Computed values

Task: estimate the r2SCAN+rVV10 result for one Ar atom in amorphous-phase Y2Si2O7 (at one cell's bottleneck, in a ring of 3 Y, 3 Si and 6 O atoms, centred 1.81 Å from the nearest atom of the undisturbed glass, closest contact Ar to O 2.54 Å, at the transition state) (remark: a learned potential made the glass; bonds of the glass change).
Answer: Bader charge of Ar -0.04 e, largest displacement of an atom of the glass 0.82 Å and strain energy of the glass 2.16 eV

Task: estimate the r2SCAN result for an extra Ar atom in amorphous Ti35Al15N50 (in one cell, at the highest saddle of the easiest endless path, with nearby atoms Ti 2.32, N 2.44, Al 2.51, N 2.52, N 2.57, Ti 2.59, Al 2.61 Å away) (remark: a learned potential made the glass).
Answer: Bader charge of Ar -0.18 e, rough partial volume of Ar 14.2 Å³ and largest displacement of a host atom (one of N) 2.30 Å